Computed values

reaction Ru(EtCp)2* → Ru(cyclo[C(CHCH3)CHCHCHCH])(EtCp)* + H* on Ru(0001) precovered with 3.8 NH per nm², 1.59 nm² cell / r²SCAN+rVV10//rev-vdW-DF2 (remark: the same calculation in rev-vdW-DF2 missed its lab check on clean surfaces' barriers) / energy barrier for the surface reaction from the adsorbed initial state 0.61 eV / change in transition-state energy from the clean surface, with both energies relative to the gas 0.75 eV
cyclo[C(CHCH2)CCCHCH](ads) → cyclo[C(CHCH)CCCHCH](ads) + H(ads) over Si-terminated NiSi2 (111) / RPBE//rev-vdW-DF2 / energy barrier for the surface reaction from the adsorbed initial state 1.11 eV
BF2(ads) → BF(ads) + F(ads) on the Rh(111) surface / optB88-vdW//rev-vdW-DF2 (remark: the same calculation in rev-vdW-DF2 missed its lab check) / energy barrier for the surface reaction from the adsorbed initial state 0.95 eV
F atom transfer from adsorbed SiCl2F2 to the Si-terminated NbSi2(10-12) surface, leaving SiCl2F* / r²SCAN+rVV10//rev-vdW-DF2 (remark: the same calculation in rev-vdW-DF2 missed its lab check) / energy barrier for the surface reaction from the adsorbed initial state 0.92 eV / E_a,app (from the gas-phase reactant) 0.58 eV
elementary step CNH* → CN* + H* over the silicon-terminated (021) facet of C49-phase TiSi2 (axis convention a < c < b) / r²SCAN+rVV10//rev-vdW-DF2 (remark: the same calculation in rev-vdW-DF2 missed its lab check) / energy barrier for the surface reaction from the adsorbed initial state 0.99 eV
the reaction SiOH* → OH* + Si* on Mo(110) / rev-vdW-DF2 (remark: this method missed its lab check) / energy barrier for the surface reaction from the adsorbed initial state 0.77 eV
AlH3–N(CH3)3 bond cleavage in adsorbed AlH3(N(CH3)3), leaving AlH3* and N(CH3)3*, on the Al/Co-terminated (110) surface of CoAl / RPBE//rev-vdW-DF2 (remark: it probably has a faster way to split) / energy barrier for the surface reaction from the adsorbed initial state 0.59 eV / E_a,app (from the gas-phase reactant) -1.88 eV
the reaction SiHF* → SiF* + H* on Co/Si-terminated CoSi(100) / r²SCAN+rVV10//rev-vdW-DF2 (remark: the same calculation in rev-vdW-DF2 missed its lab check; the slab's lower magnetic state isn't used) / energy barrier for the surface reaction from the adsorbed initial state 0.29 eV
ring opening of adsorbed cyclo[C(CHC)CHCHCHCH] to CHCHCHCHCCHC* on Ir(111) / optB88-vdW//rev-vdW-DF2 (remark: the same calculation in rev-vdW-DF2 missed its lab check) / energy barrier for the surface reaction from the adsorbed initial state 1.28 eV
CH3C(CH)CH(a) → CH3CCH(a) + CH(a) on the tungsten (110) surface / optB88-vdW//rev-vdW-DF2 (remark: the same calculation in rev-vdW-DF2 missed its lab check) / energy barrier for the surface reaction from the adsorbed initial state 0.22 eV
splitting of cyclo[CH(SiH2)CHCHCHCH]* into cyclopentadienyl* and SiH2* on CsCl-type RuSi(110) with mixed Ru/Si termination / optB88-vdW//rev-vdW-DF2 (remark: the same calculation in rev-vdW-DF2 missed its lab check) / energy barrier for the surface reaction from the adsorbed initial state 0.77 eV
the reaction HCHO* → HCO* + H* on Mo/Si-terminated tetragonal MoSi2(110) / r²SCAN+rVV10//rev-vdW-DF2 (remark: the same calculation in rev-vdW-DF2 missed its lab check) / energy barrier for the surface reaction from the adsorbed initial state 0.64 eV / E_a,app (from the gas-phase reactant) -1.55 eV
the reaction HCHO* → HCO* + H* on Ni(111) / optB88-vdW//rev-vdW-DF2 (remark: the same calculation in rev-vdW-DF2 missed its lab check) / energy barrier for the surface reaction from the adsorbed initial state 0.41 eV / E_a,app (from the gas-phase reactant) -0.61 eV
dissociation of Ta(CH3)3Cl* into Ta(CH3)3* and Cl* on N-terminated ε-TaN(10-11) / optB88-vdW//rev-vdW-DF2 (remark: the same calculation in rev-vdW-DF2 missed its lab check) / energy barrier for the surface reaction from the adsorbed initial state 0.16 eV
dissociation of adsorbed cyclo[CH(SiI2)CHCHCHCH] into adsorbed Cp and SiI2 on Si-terminated IrSi(011) (lattice parameters b < a < c) / r²SCAN+rVV10//rev-vdW-DF2 (remark: the same calculation in rev-vdW-DF2 missed its lab check) / energy barrier for the surface reaction from the adsorbed initial state 0.67 eV
reaction NO* → N* + O* on Sc/Si-terminated ScSi(010) (axes c < a < b) / rev-vdW-DF2 (remark: this method missed its lab check) / energy barrier for the surface reaction from the adsorbed initial state 0.00 eV
reaction COH* → OH* + C* on Ni/Si-terminated NiSi(010) (axes b < a < c) / r²SCAN+rVV10//rev-vdW-DF2 (remark: the same calculation in rev-vdW-DF2 missed its lab check) / energy barrier for the surface reaction from the adsorbed initial state 0.36 eV
surface reaction TiCl3(a) → TiCl2(a) + Cl(a) on the Si termination of TiSi(210) (unit cell axes b < c < a) / r²SCAN+rVV10//rev-vdW-DF2 (remark: the same calculation in rev-vdW-DF2 missed its lab check) / energy barrier for the surface reaction from the adsorbed initial state 0.67 eV
the reaction SiH2I2* → SiH2I* + I* on Si-terminated PtSi(011) (axes b < a < c) precovered with 6.3 Cl per nm², 1.58 nm² cell / RPBE//rev-vdW-DF2 (remark: the surface itself rearranges; the barrier may be too high, as the path starts above the reactants' lowest state; the layer rearranges into a higher form than its reference, and a lower one may exist; the reactant is unbound in this method, so this means little) / energy barrier for the surface reaction from the adsorbed initial state 2.82 eV
SiCl3CH3* dissociation to SiCl2CH3* + Cl* on Ni-terminated δ-Ni2Si(100) (cell axes ordered b < a < c) / r²SCAN+rVV10//rev-vdW-DF2 (remark: the same calculation in rev-vdW-DF2 missed its lab check) / energy barrier for the surface reaction from the adsorbed initial state 0.59 eV / E_a,app (from the gas-phase reactant) -0.67 eV
conversion of Ru(CH3NC(CH3)NCH2) to Ru plus CH3NC(CH3)NCH2 (all adsorbed) on a RuAl(100) slab terminated by Al atoms / optB88-vdW//rev-vdW-DF2 (remark: the same calculation in rev-vdW-DF2 missed its lab check) / energy barrier for the surface reaction from the adsorbed initial state 1.34 eV
HCl* → Cl* + H* on Cu(111) / optB88-vdW//rev-vdW-DF2 (remark: the same calculation in rev-vdW-DF2 missed its lab check) / energy barrier for the surface reaction from the adsorbed initial state 0.25 eV / E_a,app (from the gas-phase reactant) 0.03 eV
CHCO(ads) → CHC(ads) + O(ads) on the Co(0001) surface / rev-vdW-DF2 (remark: this method missed its lab check) / energy barrier for the surface reaction from the adsorbed initial state 1.45 eV
the reaction Al(C2H5)3F* → Al(C2H5)3* + F* on Al/Rh-terminated RhAl(110) / r²SCAN+rVV10//rev-vdW-DF2 (remark: the same calculation in rev-vdW-DF2 missed its lab check; a bond is so stretched that an adsorbate may be little more than its pieces; the top lies below the separated reactants or products) / energy barrier for the surface reaction from the adsorbed initial state 0.52 eV
H atom transfer from adsorbed CH2OH to the Si-terminated TaSi2(10-12) surface, leaving HCHO* / optB88-vdW//rev-vdW-DF2 (remark: the same calculation in rev-vdW-DF2 missed its lab check) / energy barrier for the surface reaction from the adsorbed initial state 0.78 eV
reaction Al(N(CH3)2)2(Me-amd)* → Al(N(CH3)2)(Me-amd)* + N(CH3)2* on Al-terminated θ-CuAl2(001), Me-amd: N,N'-dimethylacetamidinate / RPBE//rev-vdW-DF2 / energy barrier for the surface reaction from the adsorbed initial state 0.62 eV / E_a,app (from the gas-phase reactant) 0.55 eV
cyclo[CH2CH2CH2CH2CHCH](ads) → cyclo[CH2CH2CH2CHCHCH](ads) + H(ads) over Al-terminated Al3Ti (110) / RPBE//rev-vdW-DF2 (remark: the reactant is unbound in this method, so this means little) / energy barrier for the surface reaction from the adsorbed initial state 1.39 eV
F atom transfer from adsorbed SiH3F to the Si-terminated Mo5Si3(110) surface, leaving SiH3* / rev-vdW-DF2 (remark: this method missed its lab check; it probably has a faster way to split) / energy barrier for the surface reaction from the adsorbed initial state 1.23 eV / E_a,app (from the gas-phase reactant) -0.02 eV
the reaction Hf(NH2)I2* → Hf(HI)(NH)I* on Hf/N-terminated HfN(100) / rev-vdW-DF2 (remark: this method missed its lab check; the program warned about an electronic state) / energy barrier for the surface reaction from the adsorbed initial state 2.31 eV
surface reaction CH2C_ads → CH2_ads + C_ads at the Al/Ir-terminated (110) surface of IrAl / optB88-vdW//rev-vdW-DF2 (remark: the same calculation in rev-vdW-DF2 missed its lab check) / energy barrier for the surface reaction from the adsorbed initial state 2.10 eV